With r²SCAN+rVV10, we obtain for Al/V co-substituted Pca2₁ Hf<sub>0.5</sub>Zr<sub>0.5</sub>O<sub>2</sub> (Al on 9.38% of cation sites, V on 9.38% of cation sites) (stress-free, one quasi-random Hf13Zr13Al3V3O64 cell) an effective coordination of V atoms of 4.5, a mean bond length around V of 1.813 angstrom, an effective coordination of O atoms of 2.9 and a mean bond length around O of 2.047 angstrom.

With transition-state theory on RPBE//r²SCAN+rVV10, we obtain for the etch step (*Ge)SiCl3 + HF(g) → *GeH + SiCl3F(g) (HF breaking the last Si-Ge back bond) on Ge(111), with one H on each top Ge atom (1.25 nm² cell) (remark: r2SCAN+rVV10 missed its lab check on barriers) a log10(r/s⁻¹) for barrier crossing per vacant site from the gas at 1 Torr and 25 °C of -26.4, a log10(r/s⁻¹) for barrier crossing per vacant site from the gas at 1 Torr and 250 °C of -13.9 and a log10(r/s⁻¹) for barrier crossing per vacant site from the gas at 1 Torr and 600 °C of -7.1.

Calculations on a Mn atom occupying a Sc lattice site in AlSc in Pm-3m with RPBE on r²SCAN geometries (remark: not checked against measurements) yield a solution energy of Mn relative to bulk Mn and bulk Sc of 0.84 eV.

With r²SCAN with HSE06 band edges, we obtain for a Nb atom occupying a La lattice site in rhombohedral lanthanum aluminate in R-3c (remark: less sure for a partly filled d or f shell; r2SCAN misplaces the host's 4f levels; the host's gap may be too narrow) a (2+/+) defect level above the top of the valence band of 2.80 eV, a (2+/+) defect level below the bottom of the conduction band of 2.52 eV, a (+/0) defect level above the top of the valence band of 3.42 eV, a (+/0) defect level below the bottom of the conduction band of 1.90 eV, a (0/-) defect level above the top of the valence band of 4.90 eV and a (0/-) defect level below the bottom of the conduction band of 0.42 eV.

Calculations on the band of the antisymmetric Si-N stretch of NH bonded to two Si (the lower in wavenumber of 2 such; one mode per cell) at the reacting site after the step N-H* + Si(nPr)Cl3 → N-Si(nPr)Cl2* + HCl on β-Si3N4(0001) with 6.0 NH2 and 6.0 NH per nm² (1.5 nm² cell) with PBEsol (remark: the product may have lower forms) yield an average length of the bonds undergoing the stretching vibration of 1.721 angstrom.

Calculations on gaseous AsI3 (name: arsenic triiodide) with binary-encounter-Bethe (BEB) theory on Hartree-Fock orbitals with an ωB97M-V threshold (remark: this method missed its lab check) yield a peak total electron-impact ionisation cross-section of 19.2 Å².

With LAK on r²SCAN geometries, we obtain for a Zn atom (bonded to 4 O; 3.92 Å from the defect) at an O vacancy holding one H (charge -1; as H on metal; the missing O was bonded to 3 In and 1 Zn; nearest metals Zn at 1.7 Å, In at 1.9 Å, In at 2.7 Å, Zn at 3.1 Å and In at 3.2 Å) in amorphous oxide with a metal composition of In:Ga:Zn = 5:1:6 (remark: such values missed their lab check; a learned potential made the glass; metals trap two of the electrons, and in HSE06 such forms are almost never as stable as charge +1; the sign means little, as η is near 1) a ⁶⁷Zn quadrupole coupling C_Q (eQV_zz/h) of -12.7 MHz.

With r²SCAN with HSE06 band edges, we obtain for a Sn atom occupying a S lattice site in zinc-blende ZnS a zero-phonon transition energy for electron capture by the q = +1 defect of 1.75 eV, a reorganisation energy λ for electron capture by a centre of charge +1 of 0.47 eV, an average phonon energy ⟨ħω⟩ for electron trapping at a defect of charge +1 of 25 meV, a S (Huang–Rhys, lower bound) for e⁻ capture at q = +1 of 18.3, a classical energy barrier to non-radiative electron capture by the defect in charge state +1 of 0.89 eV and a spectral width of the emission at room temperature (e⁻ capture, initial q = +1) of 0.38 eV.

Calculations on the recoil ejection of GaF from the surface of OH-terminated a-InGaZnO<sub>4</sub>, reconstructed, then dosed with HF at 0.9 nm⁻² (kick along the outward normal to the group GaF as a whole, which has 4 Ga-O bonds to the surface and whose Ga lies 1.70 Å below the highest atom, 1.16 nm² cell at 0 K) with r²SCAN+rVV10 on r²SCAN geometries (remark: not checked against measurements; a learned potential made the glass) yield an energy required to fully detach neutral GaF without re-optimisation of either fragment of 8.90 eV.

With r²SCAN, we obtain for interstitial H in amorphous In-Ga-Sn-Zn oxide (In:Ga:Sn:Zn = 2:1:1:2) (charge +1, as a hydroxyl whose O is bonded to Zn at 2.08 Å, In at 2.13 Å, In at 2.42 Å, with the next O 1.73 Å from H) (remark: a learned potential made the glass; this method's wavenumbers just missed their lab check) a harmonic ν(O-H) of 3239 1/cm, a bond length d(O-H) of 0.991 angstrom and a net charge on H by Bader partitioning of 0.62 e.

Calculations on HfO<sub>2</sub> (polar orthorhombic Pca2₁) doped with La on 6.25% of the cation sublattice and charge-balanced by vacancies on 1.56% of O sites (clamped to the polar phase's (111) plane at +1% biaxial strain, in its own lowest orientation, one quasi-random Hf30La2O63 cell) with PBEsol (remark: not checked against measurements) yield a shortest lattice parameter of the pseudocubic cell of 5.066 angstrom, a second-longest pseudocubic lattice parameter of 5.107 angstrom and a longest pseudocubic lattice parameter of 5.278 angstrom.

With HSE06 ΔSCF, we obtain for an O atom (bonded to 1 O at 1.46 Å, 2 Hf at 2.10 to 2.29 Å and 1 Zr at 2.21 Å; 2.5 Å from the defect's centre; 2.1 Å into the orthorhombic Hf0.5Zr0.5O2 from the interface) at an O vacancy with added 2 F (charge +2; 0.3 Å into the orthorhombic Hf0.5Zr0.5O2 from the interface) in a stack of orthorhombic Hf<sub>0.5</sub>Zr<sub>0.5</sub>O<sub>2</sub>(100) slab supported on non-crystalline SiO<sub>2</sub> (remark: atoms' shifts narrowly missed their lab check; one small model of the interface; the alloy is an ordered stand-in; the defect has rebonded away from its first site) an O 1s core-level shift vs. the average line in pristine orthorhombic Hf<sub>0.5</sub>Zr<sub>0.5</sub>O<sub>2</sub> of 3.38 eV.

Calculations on the reaction AlH(CH3)2* → AlH(CH3)* + CH3* on Al-terminated Al3Ta(110) precovered with 8.6 CH3 per nm² (1.4 nm² cell) with RPBE//rev-vdW-DF2 (remark: the layer has a lower arrangement that the search missed; the surface itself rearranges; the layer rearranges into a higher form than its reference, and a lower one may exist; only an estimate, as no saddle converged; a reactant or product has no intact minimum; it binds differently on the clean surface) yield a transition-state destabilisation relative to the clean surface, both energies referenced to the gas (positive = less stable) of 2.27 eV.

Calculations on a Ga atom (neighbours O at 1.89, 1.94, 2.04 and 2.06 Å; H at 1.59 Å; nearest metal Ga at 3.06 Å; 1.59 Å from the defect) at an O vacancy holding one H (charge +1; as H on metal; the missing O was bonded to 1 In and 2 Ga; nearest metals Ga at 2.0 Å, In at 2.1 Å, Ga at 2.2 Å, Ga at 3.1 Å and In at 3.6 Å) in amorphous oxide with a metal composition of In:Ga:Zn = 1:4:1 with r²SCAN (remark: such values missed their lab check; a learned potential made the glass) yield a C_Q(⁷¹Ga) of -23.3 MHz and a quadrupolar asymmetry of 0.89.

Calculations on a Zn atom (bonded to 4 O; to 5 O without the defect; 2.38 Å from the defect) at an O vacancy (charge 0; the missing O was bonded to 1 Ga and 3 Zn; nearest metals Zn at 1.4 Å, Ga at 1.7 Å, Zn at 1.9 Å, Zn at 2.4 Å and Zn at 3.4 Å) in amorphous gallium-zinc oxide (1:2 Ga:Zn) with HSE06 on r²SCAN geometries (remark: such values missed their lab check; a learned potential made the glass) yield a ⁶⁷Zn quadrupole coupling C_Q (eQV_zz/h) of -27.7 MHz.

Calculations on a freestanding 1.32 nm thick membrane with (0001) surface orientation, made of niobium disilicide in P6<sub>2</sub>22 (6 atomic layers, 300 K, current along [11-20]) with PBEsol + non-self-consistent spin-orbit coupling on rescaled r²SCAN geometries (remark: not checked against measurements) yield a ballistic conductance per unit width G/W of 7.57 G₀/nm, a ballistic conductance per unit area of 0.447 ×10¹⁵ S/m², a ratio of ballistic conductance per cross-sectional area to that of the bulk of 1.24 and a conductivity relative to bulk at the same constant relaxation time of 0.884.

With RPBE//rev-vdW-DF2, we obtain for the loss of one H atom from adsorbed Rh(CH<sub>2</sub>CHCH<sub>2</sub>)<sub>2</sub> to the Rh(100) surface, leaving Rh(CH<sub>2</sub>CHCH<sub>2</sub>)(CH<sub>2</sub>CHCH)* and H* an E<sub>a</sub> from the adsorbed reactant of 0.44 eV.

With ωB97M-V/SMD//B3LYP-D4, we obtain for the aqueous oxidation of the Ge-Ge bond of Ge(SiH3)2(OH)-GeH3 (a cluster model of SiGe) by peracetic acid (3 further explicit waters, etchant at 1 mol/L, one-step oxidation) (remark: this method missed its lab check) a ΔG‡ (separated-reactant reference), 2 Ge-O bonds form while Ge-Ge and O-O break and H transfers, 25 °C of 123.8 kJ mol⁻¹.

With DD-PBE0 on HSE06 geometries, we obtain for Cr on Hf's site in HfZrO4 in Pc (polar orthorhombic phase, Hf and Zr in alternate (001) planes, charge -2, spin 2, about C1 symmetry, nucleus: Hf with 7 O at 2.04 to 2.29 Å, 3.69 Å from the atom with the most spin) a Voronoi spin population of the atom of 0.005 electrons.

Calculations on the reaction HCOOH* → HCO* + OH* on Mo(110) precovered with 3.6 PF3 per nm² (1.12 nm² cell) with optB88-vdW//rev-vdW-DF2 (remark: the same calculation in rev-vdW-DF2 missed its lab check on clean surfaces' barriers) yield an E<sub>a</sub> from the adsorbed reactant of 0.25 eV, an activation energy of the reverse reaction from the separately adsorbed products of 1.79 eV and a transition-state destabilisation relative to the clean surface, both energies referenced to the gas (positive = less stable) of -0.14 eV.

With DD-PBE0 on HSE06 geometries, we obtain for a S atom occupying an O lattice site adjacent to an Al atom occupying a Si lattice site in alpha-quartz silica (charge 0, spin 1/2, about C1 symmetry, nucleus: Si with 3 O at 1.59 to 1.60 Å and 1 S at 2.12 Å, 2.12 Å from the atom with the most spin) (remark: the isotropic part lacks core polarization) an isotropic hyperfine constant a(²⁹Si) of 26.6 MHz and a ²⁹Si anisotropic hyperfine parameter b (with A∥ = a + 2b) of 0.59 MHz.

With r²SCAN+rVV10//rev-vdW-DF2, we obtain for the elementary step SiCl<sub>4</sub>* → SiCl<sub>3</sub>* + Cl* on tetragonal MoSi<sub>2</sub>(112) (Si termination) with CO pre-adsorbed at 8.1 per nm² (1.24 nm² cell) (remark: the same calculation in rev-vdW-DF2 missed its lab check on clean surfaces' barriers; the layer has a lower arrangement that the search missed; the surface itself rearranges; counts from the reactant's rearranged layer; the top may be too high, as its layer is in a higher form than the reactant's; may include a further rebuilding of the surface) an E<sub>TS</sub> − E(gas-phase reactant) of 0.84 eV and a transition-state destabilisation relative to the clean surface, both energies referenced to the gas (positive = less stable) of 0.32 eV.

Calculations on Y on Al's site next to interstitial H in wurtzite AlN in P63mc (charge +1, Cs symmetry, local vibrational mode: the highest of 4, mainly a stretch of N-H) with r²SCAN yield a Δω<sub>harm</sub> (H→D at the defect) of -904.8 1/cm, a harmonic H/D frequency ratio with the defect's H replaced by D of 1.370 and a harmonic ¹⁴N → ¹⁵N isotope shift for an N atom 1.02 Å from the defect H atom of -6.9 1/cm.

With RPBE-D3//r²SCAN+rVV10, we obtain for O<sub>3</sub> adsorbed on hydroxylated α-Al<sub>2</sub>O<sub>3</sub>(1-102), with 4.1 terminal OH and 4.1 bridging OH per nm² (coverage 0.82 per nm², intact) (remark: not checked against measurements) an adsorption energy (negative if bound) of -0.68 eV.